Relaxed structures from a DFT study of Y on Co's site at the basal ⟨a⟩ edge dislocation in Co (P63/mmc)

They can include metastable forms and reference structures, such as a clean host or a free molecule. Learned potentials proposed many of the starting structures, and made any amorphous part.

The defect in the dipole's cell (Co743Y, net moment 1231.1 μB), relaxed in RPBE with the first 502 atoms held:
744
Lattice="39.1538 0 0 0.0682 24.4975 2.1788 0 0 8.7151" pbc="T T T"
Co 9.427 5.296 0.511
Co 12.111 5.293 0.528
Co 6.728 5.303 0.561
Co 14.832 5.261 0.603
Co 19.924 0.987 0.742
Co 17.309 1.12 0.718
Co 14.694 1.227 0.691
Co 6.795 1.272 0.68
Co 9.428 1.291 0.673
Co 12.07 1.279 0.676
Co 25.227 4.828 0.71
Co 22.678 4.904 0.705
Co 20.113 5.01 0.694
Co 17.511 5.135 0.667
Co 25.126 0.775 0.777
Co 22.529 0.862 0.76
Co 5.88 9.446 0.857
Co 10.704 9.447 0.927
Co 8.297 9.457 0.914
Co 13.114 9.45 0.887
Co 8.098 3.301 1.234
Co 10.758 3.294 1.22
Co 16.056 3.208 1.316
Co 13.414 3.287 1.257
Co 24.245 15.09 1.342
Co 23.881 2.838 1.432
Co 21.295 2.939 1.408
Co 18.688 3.068 1.37
Co 24.046 6.899 1.417
Co 21.556 6.989 1.432
Co 24.162 10.996 1.392
Co 21.711 11.099 1.433
Co 21.816 15.221 1.413
Co 19.091 7.109 1.463
Co 16.668 7.256 1.538
Co 19.27 11.233 1.478
Co 16.831 11.371 1.524
Co 19.377 15.364 1.459
Co 2.073 15.455 1.482
Co 4.541 15.55 1.504
Co 16.923 15.485 1.489
Co 7.018 15.61 1.521
Co 9.498 15.634 1.53
Co 11.977 15.621 1.527
Co 14.454 15.571 1.511
Co 7.053 11.51 1.598
Co 9.497 11.519 1.625
Co 11.937 11.513 1.614
Co 14.385 11.471 1.573
Co 7.105 7.394 1.748
Co 14.284 7.38 1.679
Co 9.499 7.357 1.81
Co 11.901 7.366 1.789
Co 29.078 17.145 2.542
Co 26.68 17.123 2.584
Co 31.478 17.118 2.581
Co 8.084 5.301 2.708
Co 10.768 5.293 2.689
Co 13.466 5.29 2.739
Co 26.629 12.991 2.748
Co 24.3 17.139 2.715
Co 33.857 17.119 2.71
Co 16.184 5.202 2.819
Co 24.104 8.946 2.848
Co 24.179 13.047 2.793
Co 21.736 13.16 2.842
Co 21.909 17.282 2.842
Co 36.248 17.255 2.838
Co 23.828 0.813 2.948
Co 21.228 0.921 2.93
Co 18.617 1.054 2.909
Co 5.487 1.244 2.867
Co 16.001 1.18 2.883
Co 8.109 1.286 2.854
Co 10.75 1.288 2.852
Co 13.384 1.26 2.861
Co 23.953 4.862 2.887
Co 21.398 4.954 2.88
Co 18.818 5.07 2.862
Co 21.639 9.041 2.872
Co 19.189 9.169 2.905
Co 19.297 13.301 2.887
Co 16.854 13.429 2.932
Co 19.474 17.422 2.902
Co 38.682 17.392 2.898
Co 2 17.507 2.923
Co 17 17.535 2.927
Co 4.494 17.596 2.936
Co 14.507 17.618 2.94
Co 6.996 17.656 2.944
Co 9.501 17.681 2.947
Co 12.005 17.668 2.946
Co 1.774 21.559 2.94
Co 17.234 21.588 2.938
Co 4.356 21.657 2.92
Co 6.929 21.723 2.91
Co 12.077 21.736 2.91
Co 14.652 21.68 2.919
Co 9.502 21.751 2.907
Co 26.424 0.747 2.964
Co 16.754 9.315 2.956
Co 14.325 9.43 3.032
Co 4.591 13.5 2.958
Co 14.402 13.522 2.971
Co 7.047 13.562 2.987
Co 9.499 13.581 2.998
Co 11.949 13.57 2.994
Co 22.46 21.324 3.022
Co 35.703 21.3 3.024
Co 38.328 21.434 2.974
Co 19.834 21.465 2.972
Co 9.501 9.449 3.107
Co 7.091 9.462 3.068
Co 11.908 9.45 3.091
Co 25.101 21.222 3.082
Co 27.752 21.205 3.129
Co 30.413 21.201 3.13
Co 33.064 21.208 3.083
Co 6.774 3.299 3.437
Co 9.428 3.297 3.399
Co 12.088 3.293 3.412
Co 27.871 15.05 3.433
Co 17.375 3.14 3.523
Co 14.736 3.26 3.465
Co 25.459 15.054 3.483
Co 25.169 2.801 3.617
Co 22.59 2.884 3.6
Co 19.995 3.001 3.57
Co 22.799 6.94 3.602
Co 20.319 7.046 3.622
Co 22.936 11.042 3.591
Co 25.389 10.961 3.555
Co 20.49 11.164 3.634
Co 23.031 15.149 3.56
Co 20.598 15.294 3.617
Co 3.142 19.59 3.646
Co 15.861 19.616 3.647
Co 5.689 19.667 3.643
Co 8.231 19.712 3.642
Co 10.772 19.718 3.642
Co 13.314 19.685 3.644
Co 21.213 23.411 3.63
Co 18.601 23.545 3.607
Co 3.012 23.633 3.595
Co 5.606 23.722 3.579
Co 13.402 23.739 3.573
Co 15.998 23.662 3.589
Co 8.2 23.768 3.565
Co 10.802 23.773 3.561
Co 17.873 7.18 3.671
Co 18.051 11.304 3.68
Co 15.61 11.429 3.727
Co 18.152 15.428 3.654
Co 3.305 15.506 3.672
Co 15.69 15.533 3.68
Co 5.779 15.585 3.692
Co 8.258 15.627 3.706
Co 10.738 15.632 3.709
Co 13.216 15.601 3.699
Co 34.491 19.244 3.732
Co 23.664 19.266 3.73
Co 21.01 19.397 3.677
Co 37.147 19.369 3.677
Co 0.583 19.487 3.654
Co 18.421 19.517 3.656
Co 26.449 23.228 3.676
Co 29.087 23.209 3.681
Co 23.829 23.294 3.657
Co 15.473 7.331 3.782
Co 5.828 11.487 3.755
Co 8.277 11.519 3.794
Co 10.717 11.517 3.803
Co 13.16 11.499 3.775
Co 26.388 19.205 3.81
Co 29.078 19.205 3.846
Co 31.767 19.197 3.812
Co 13.095 7.382 3.925
Co 8.299 7.373 3.97
Co 10.701 7.354 3.988
Co 27.876 17.14 4.731
Co 30.28 17.137 4.73
Co 25.489 17.111 4.819
Co 32.668 17.101 4.815
Co 6.728 5.302 4.919
Co 9.427 5.296 4.868
Co 12.111 5.294 4.886
Co 25.404 13.011 4.948
Co 14.694 1.227 5.049
Co 6.795 1.272 5.037
Co 9.428 1.291 5.031
Co 12.07 1.279 5.034
Co 17.511 5.135 5.024
Co 14.831 5.261 4.96
Co 25.342 8.911 5.017
Co 22.87 8.989 5.038
Co 22.956 13.097 4.997
Co 20.517 13.23 5.044
Co 23.109 17.205 4.966
Co 35.048 17.182 4.961
Co 25.126 0.775 5.135
Co 22.529 0.862 5.118
Co 19.924 0.987 5.099
Co 17.309 1.12 5.075
Co 25.227 4.828 5.067
Co 22.678 4.904 5.063
Co 20.113 5.01 5.052
Co 20.412 9.102 5.065
Co 17.97 9.241 5.106
Co 18.077 13.368 5.088
Co 15.628 13.481 5.131
Co 37.459 17.326 5.054
Co 20.697 17.355 5.057
Co 0.76 17.452 5.092
Co 18.241 17.482 5.096
Co 3.245 17.555 5.109
Co 5.744 17.63 5.119
Co 13.257 17.647 5.123
Co 15.755 17.58 5.113
Co 8.248 17.673 5.125
Co 10.753 17.679 5.126
Co 0.477 21.499 5.134
Co 18.531 21.53 5.132
Co 3.067 21.612 5.108
Co 15.941 21.639 5.106
Co 5.642 21.695 5.093
Co 8.215 21.742 5.087
Co 10.789 21.749 5.087
Co 13.364 21.713 5.092
Co 5.88 9.446 5.214
Co 15.539 9.382 5.171
Co 13.114 9.45 5.245
Co 5.819 13.536 5.153
Co 8.274 13.576 5.174
Co 10.724 13.579 5.176
Co 13.175 13.552 5.164
Co 34.384 21.243 5.232
Co 23.78 21.263 5.231
Co 21.144 21.395 5.174
Co 37.018 21.367 5.176
Co 10.704 9.447 5.285
Co 8.297 9.457 5.272
Co 26.425 21.207 5.288
Co 29.083 21.204 5.315
Co 31.741 21.198 5.289
Co 8.099 3.301 5.591
Co 10.759 3.294 5.577
Co 13.414 3.287 5.615
Co 26.667 15.046 5.632
Co 29.075 15.052 5.604
Co 18.688 3.068 5.727
Co 16.056 3.208 5.674
Co 24.162 10.996 5.749
Co 24.245 15.089 5.7
Co 6.902 23.75 5.75
Co 9.5 23.775 5.739
Co 12.103 23.761 5.744
Co 23.881 2.838 5.789
Co 21.295 2.939 5.766
Co 24.046 6.899 5.774
Co 21.556 6.989 5.789
Co 19.091 7.109 5.82
Co 21.711 11.099 5.791
Co 19.27 11.233 5.835
Co 21.816 15.221 5.771
Co 19.377 15.364 5.816
Co 2.073 15.455 5.839
Co 16.923 15.485 5.847
Co 38.447 19.429 5.842
Co 1.865 19.542 5.828
Co 19.71 19.459 5.843
Co 4.416 19.633 5.823
Co 17.138 19.57 5.829
Co 6.96 19.694 5.821
Co 9.501 19.72 5.82
Co 12.043 19.706 5.822
Co 14.587 19.655 5.824
Co 22.522 23.348 5.822
Co 25.137 23.254 5.847
Co 19.906 23.478 5.797
Co 17.298 23.608 5.777
Co 4.309 23.683 5.766
Co 14.7 23.706 5.76
Co 16.668 7.256 5.895
Co 16.831 11.371 5.882
Co 14.385 11.471 5.93
Co 4.541 15.55 5.861
Co 7.018 15.61 5.879
Co 9.498 15.634 5.888
Co 11.977 15.621 5.884
Co 14.454 15.571 5.869
Co 22.325 19.331 5.877
Co 35.831 19.305 5.878
Co 27.766 23.214 5.859
Co 14.284 7.38 6.036
Co 7.053 11.51 5.956
Co 9.497 11.519 5.982
Co 11.937 11.513 5.972
Co 25.026 19.218 5.951
Co 27.737 19.205 6.015
Co 30.42 19.202 6.016
Co 33.129 19.204 5.953
Co 7.105 7.393 6.106
Co 11.901 7.366 6.147
Co 9.498 7.357 6.167
Co 26.68 17.123 6.941
Co 29.078 17.146 6.9
Co 31.477 17.117 6.939
Co 10.768 5.293 7.047
Co 8.084 5.301 7.065
Co 13.467 5.29 7.097
Co 26.629 12.991 7.106
Co 24.3 17.137 7.073
Co 33.857 17.12 7.067
Co 5.487 1.244 7.225
Co 16.001 1.18 7.24
Co 8.109 1.286 7.211
Co 10.75 1.288 7.21
Co 13.385 1.26 7.218
Co 23.953 4.862 7.244
Co 21.398 4.954 7.237
Co 18.818 5.07 7.22
Co 16.184 5.202 7.176
Co 24.104 8.946 7.205
Co 21.639 9.041 7.229
Co 24.179 13.047 7.151
Co 21.736 13.16 7.199
Co 19.297 13.3 7.245
Co 21.909 17.282 7.2
Co 36.248 17.255 7.195
Co 26.424 0.747 7.322
Co 23.828 0.813 7.305
Co 21.228 0.921 7.288
Co 18.617 1.054 7.266
Co 19.189 9.169 7.262
Co 16.754 9.314 7.314
Co 16.854 13.429 7.289
Co 4.591 13.5 7.315
Co 14.402 13.522 7.328
Co 7.047 13.562 7.345
Co 19.474 17.422 7.259
Co 38.682 17.392 7.256
Co 2 17.507 7.28
Co 17.001 17.535 7.285
Co 4.494 17.596 7.293
Co 14.507 17.618 7.297
Co 6.996 17.656 7.302
Co 9.501 17.681 7.305
Co 12.005 17.668 7.304
Co 38.328 21.434 7.332
Co 19.834 21.465 7.33
Co 1.774 21.558 7.298
Co 17.234 21.588 7.296
Co 4.356 21.658 7.278
Co 6.929 21.723 7.268
Co 12.077 21.736 7.267
Co 14.652 21.68 7.276
Co 9.502 21.751 7.265
Co 14.325 9.43 7.389
Co 7.091 9.461 7.426
Co 11.908 9.45 7.449
Co 9.499 13.581 7.356
Co 11.949 13.57 7.351
Co 25.101 21.222 7.439
Co 33.064 21.208 7.441
Co 22.461 21.324 7.38
Co 35.703 21.3 7.382
Co 9.501 9.449 7.464
Co 27.753 21.205 7.486
Co 30.413 21.201 7.487
Co 6.773 3.299 7.794
Co 9.428 3.296 7.756
Co 12.088 3.293 7.769
Co 14.736 3.26 7.823
Co 25.459 15.055 7.841
Co 27.871 15.051 7.79
Co 19.995 3.001 7.927
Co 17.375 3.14 7.881
Co 22.936 11.042 7.948
Co 25.389 10.961 7.912
Co 23.031 15.149 7.917
Co 5.605 23.722 7.937
Co 13.402 23.739 7.93
Co 15.998 23.662 7.947
Co 8.2 23.768 7.922
Co 10.802 23.773 7.919
Co 25.169 2.801 7.975
Co 22.59 2.884 7.958
Co 22.799 6.94 7.959
Co 20.319 7.046 7.98
Co 17.873 7.18 8.028
Co 20.49 11.164 7.992
Co 18.051 11.304 8.037
Co 20.598 15.294 7.975
Co 18.152 15.428 8.011
Co 3.305 15.506 8.03
Co 15.69 15.532 8.037
Co 5.779 15.585 8.049
Co 21.01 19.397 8.035
Co 37.147 19.368 8.035
Co 0.583 19.487 8.012
Co 18.421 19.517 8.013
Co 3.142 19.59 8.003
Co 15.861 19.616 8.005
Co 5.689 19.667 8
Co 8.231 19.712 7.999
Co 10.772 19.718 8
Co 13.314 19.685 8.001
Co 26.449 23.228 8.033
Co 29.087 23.209 8.039
Co 23.829 23.294 8.014
Co 21.214 23.411 7.987
Co 18.601 23.545 7.965
Co 3.012 23.633 7.953
Co 15.473 7.33 8.139
Co 15.61 11.429 8.085
Co 5.828 11.487 8.112
Co 13.16 11.5 8.132
Co 8.258 15.627 8.063
Co 10.738 15.632 8.067
Co 13.216 15.601 8.056
Co 34.491 19.245 8.09
Co 23.664 19.265 8.088
Co 8.276 11.519 8.152
Co 10.717 11.517 8.16
Co 26.389 19.205 8.168
Co 29.079 19.205 8.204
Co 31.768 19.196 8.169
Co 8.298 7.372 8.327
Co 10.701 7.354 8.346
Co 13.095 7.382 8.282
Co 27.876 17.14 9.089
Co 30.281 17.137 9.088
Co 25.489 17.112 9.176
Co 32.668 17.101 9.172
Co 25.404 13.012 9.306
Co 23.109 17.205 9.323
Co 35.048 17.182 9.318
Co 25.342 8.911 9.374
Co 22.87 8.989 9.395
Co 20.412 9.102 9.423
Co 22.956 13.097 9.354
Co 20.517 13.23 9.401
Co 18.077 13.368 9.446
Co 37.459 17.326 9.411
Co 20.697 17.355 9.415
Co 0.76 17.452 9.449
Co 5.642 21.695 9.45
Co 8.215 21.742 9.444
Co 10.789 21.749 9.444
Co 13.364 21.713 9.449
Co 17.97 9.241 9.464
Co 15.539 9.382 9.529
Co 5.819 13.536 9.511
Co 15.628 13.481 9.489
Co 8.274 13.576 9.531
Co 10.724 13.579 9.534
Co 13.175 13.551 9.521
Co 18.241 17.482 9.453
Co 3.245 17.555 9.466
Co 5.744 17.63 9.477
Co 13.257 17.647 9.48
Co 15.755 17.58 9.471
Co 8.248 17.673 9.482
Co 10.753 17.679 9.484
Co 21.144 21.395 9.532
Co 37.018 21.367 9.533
Co 0.477 21.499 9.492
Co 18.531 21.53 9.49
Co 3.066 21.612 9.465
Co 15.941 21.639 9.463
Co 26.425 21.207 9.645
Co 31.741 21.198 9.647
Co 34.384 21.243 9.589
Co 23.78 21.263 9.588
Co 29.083 21.204 9.672
Co 26.667 15.047 9.99
Co 29.075 15.052 9.961
Co 17.298 23.608 10.134
Co 4.309 23.683 10.124
Co 6.902 23.75 10.108
Co 14.7 23.706 10.117
Co 9.5 23.776 10.097
Co 12.103 23.761 10.102
Co 22.325 19.33 10.234
Co 35.831 19.305 10.236
Co 38.447 19.429 10.2
Co 1.865 19.542 10.185
Co 19.71 19.459 10.2
Co 4.416 19.632 10.18
Co 17.138 19.57 10.187
Co 6.96 19.694 10.178
Co 9.501 19.72 10.178
Co 12.043 19.706 10.179
Co 14.587 19.655 10.181
Co 27.766 23.214 10.216
Co 22.522 23.348 10.18
Co 25.137 23.254 10.204
Co 19.906 23.478 10.154
Co 25.026 19.219 10.308
Co 33.129 19.204 10.31
Co 27.738 19.205 10.373
Co 30.42 19.201 10.373
Co 4.017 5.224 0.646
Co 1.572 1.082 0.729
Co 4.183 1.2 0.701
Co 27.762 4.784 0.712
Co 30.304 4.776 0.715
Co 32.878 4.84 0.71
Co 37.923 5.002 0.707
Co 1.383 5.094 0.693
Co 27.721 0.729 0.792
Co 30.322 0.723 0.796
Co 32.916 0.736 0.791
Co 35.515 0.831 0.779
Co 38.123 0.932 0.757
Co 35.402 4.74 0.835
Co 5.455 3.276 1.29
Co 26.453 2.772 1.445
Co 36.785 2.876 1.447
Co 0.206 3.03 1.4
Co 2.823 3.164 1.352
Co 26.536 6.841 1.411
Co 29.026 6.818 1.41
Co 31.513 6.832 1.421
Co 26.613 10.938 1.364
Co 29.06 10.92 1.357
Co 31.51 10.929 1.364
Co 33.95 11.02 1.408
Co 36.445 11.111 1.445
Co 36.336 15.202 1.41
Co 29.022 2.746 1.451
Co 31.593 2.763 1.452
Co 34.149 2.784 1.463
Co 39.075 7.076 1.453
Co 2.351 7.207 1.495
Co 38.88 11.2 1.466
Co 2.165 11.334 1.508
Co 38.777 15.339 1.454
Co 33.985 6.881 1.567
Co 36.622 6.967 1.57
Co 4.738 7.353 1.604
Co 4.605 11.449 1.552
Co 29.068 12.983 2.728
Co 31.509 12.989 2.745
Co 2.695 5.162 2.85
Co 5.369 5.28 2.782
Co 26.576 8.889 2.829
Co 29.052 8.867 2.821
Co 31.534 8.889 2.823
Co 33.963 13.047 2.804
Co 0.272 1.014 2.918
Co 2.879 1.145 2.893
Co 26.492 4.801 2.888
Co 29.028 4.777 2.89
Co 31.571 4.787 2.888
Co 36.681 4.916 2.948
Co 0.093 5.033 2.874
Co 34.013 8.951 2.893
Co 36.495 9.037 2.913
Co 38.951 9.143 2.887
Co 2.241 9.27 2.931
Co 36.408 13.151 2.85
Co 38.851 13.272 2.88
Co 2.141 13.398 2.918
Co 29.02 0.721 2.973
Co 31.618 0.731 2.969
Co 34.219 0.783 2.969
Co 36.814 0.882 2.954
Co 34.114 4.831 2.951
Co 4.67 9.405 2.995
Co 30.276 15.049 3.432
Co 4.139 3.23 3.5
Co 27.837 10.925 3.537
Co 30.284 10.924 3.537
Co 32.687 15.05 3.48
Co 30.308 2.746 3.63
Co 27.738 2.753 3.627
Co 32.873 2.769 3.631
Co 35.464 2.854 3.622
Co 38.068 2.952 3.598
Co 1.513 3.094 3.556
Co 27.78 6.825 3.587
Co 30.271 6.821 3.589
Co 25.288 6.866 3.591
Co 32.755 6.856 3.614
Co 35.309 6.922 3.632
Co 37.848 7.022 3.63
Co 1.139 7.139 3.644
Co 32.733 10.97 3.558
Co 35.201 11.036 3.593
Co 37.661 11.154 3.63
Co 35.119 15.138 3.555
Co 37.555 15.271 3.613
Co 0.846 15.397 3.648
Co 36.956 23.376 3.641
Co 0.416 23.503 3.617
Co 3.551 7.281 3.717
Co 0.946 11.269 3.665
Co 3.383 11.397 3.708
Co 31.72 23.21 3.681
Co 34.342 23.268 3.666
Co 5.925 7.397 3.859
Co 27.847 12.985 4.911
Co 30.285 12.984 4.909
Co 32.728 13.018 4.949
Co 1.397 5.094 5.045
Co 4.021 5.225 5
Co 27.811 8.875 5.001
Co 30.283 8.876 5.001
Co 32.75 8.923 5.018
Co 35.185 13.104 5
Co 37.634 13.216 5.042
Co 27.719 0.728 5.149
Co 30.317 0.72 5.15
Co 32.91 0.743 5.146
Co 35.517 0.815 5.135
Co 38.129 0.94 5.112
Co 1.578 1.081 5.083
Co 4.185 1.2 5.057
Co 27.757 4.782 5.067
Co 30.289 4.773 5.069
Co 32.813 4.798 5.076
Co 35.393 4.907 5.144
Co 37.991 4.968 5.068
Co 35.255 8.952 5.093
Co 37.742 9.095 5.061
Co 1.028 9.207 5.089
Co 3.458 9.343 5.137
Co 0.92 13.337 5.077
Co 3.366 13.454 5.117
Co 5.456 3.277 5.648
Co 31.479 15.046 5.63
Co 2.825 3.162 5.708
Co 33.958 6.885 5.688
Co 36.651 6.972 5.697
Co 26.612 10.939 5.722
Co 29.059 10.924 5.713
Co 31.508 10.946 5.726
Co 33.968 11.021 5.733
Co 33.902 15.081 5.696
Co 29.021 2.742 5.808
Co 31.593 2.748 5.814
Co 26.452 2.771 5.802
Co 34.172 2.779 5.78
Co 36.763 2.876 5.764
Co 0.21 3.018 5.761
Co 26.534 6.841 5.767
Co 29.019 6.818 5.763
Co 31.496 6.833 5.768
Co 39.087 7.076 5.807
Co 2.357 7.207 5.848
Co 36.428 11.114 5.773
Co 38.879 11.213 5.829
Co 36.336 15.202 5.767
Co 38.776 15.337 5.811
Co 35.649 23.313 5.831
Co 38.265 23.44 5.805
Co 1.716 23.571 5.784
Co 2.166 11.337 5.865
Co 4.605 11.45 5.909
Co 30.405 23.206 5.861
Co 33.033 23.233 5.852
Co 4.74 7.353 5.961
Co 5.369 5.281 7.141
Co 29.067 12.986 7.085
Co 31.504 12.999 7.103
Co 2.882 1.142 7.25
Co 34.027 4.689 7.225
Co 26.489 4.8 7.246
Co 29.016 4.772 7.249
Co 36.777 4.792 7.223
Co 0.126 5.026 7.241
Co 2.704 5.159 7.208
Co 26.573 8.889 7.187
Co 29.042 8.871 7.179
Co 31.508 8.896 7.188
Co 33.95 9.079 7.175
Co 36.546 9.166 7.204
Co 33.958 13.049 7.152
Co 36.411 13.15 7.2
Co 38.854 13.279 7.238
Co 29.019 0.717 7.331
Co 31.612 0.72 7.325
Co 34.213 0.783 7.318
Co 36.821 0.883 7.301
Co 0.279 1.003 7.274
Co 31.537 4.774 7.253
Co 38.974 9.151 7.256
Co 2.251 9.275 7.29
Co 2.142 13.4 7.276
Co 4.672 9.406 7.353
Co 30.274 15.052 7.79
Co 32.688 15.05 7.839
Co 1.522 3.087 7.916
Co 4.14 3.228 7.859
Co 27.769 6.824 7.945
Co 30.243 6.819 7.945
Co 32.641 6.849 7.945
Co 25.286 6.866 7.949
Co 27.834 10.927 7.895
Co 30.276 10.931 7.896
Co 32.719 10.99 7.926
Co 35.119 15.135 7.914
Co 30.299 2.737 7.991
Co 32.857 2.745 8.005
Co 27.735 2.752 7.985
Co 35.467 2.848 7.978
Co 38.087 2.932 7.969
Y 35.298 6.904 7.979
Co 37.95 7.018 7.969
Co 1.166 7.14 8.002
Co 35.196 11.053 7.954
Co 37.668 11.17 7.998
Co 0.952 11.275 8.024
Co 37.555 15.27 7.971
Co 0.847 15.399 8.006
Co 31.721 23.21 8.037
Co 34.34 23.267 8.023
Co 36.959 23.375 7.997
Co 0.417 23.503 7.973
Co 3.562 7.28 8.076
Co 3.386 11.399 8.066
Co 5.928 7.398 8.217
Co 27.849 12.984 9.27
Co 30.289 12.982 9.27
Co 32.734 13.025 9.309
Co 27.816 8.873 9.361
Co 30.299 8.873 9.36
Co 32.81 8.875 9.366
Co 37.695 9.044 9.409
Co 1.015 9.205 9.447
Co 35.188 13.094 9.362
Co 37.631 13.223 9.402
Co 0.917 13.335 9.437
Co 35.255 9.121 9.488
Co 3.454 9.341 9.496
Co 3.365 13.454 9.475
Co 31.478 15.048 9.988
Co 33.903 15.08 10.055
Co 1.718 23.569 10.143
Co 30.404 23.203 10.22
Co 33.033 23.232 10.211
Co 35.649 23.319 10.189
Co 38.265 23.439 10.163
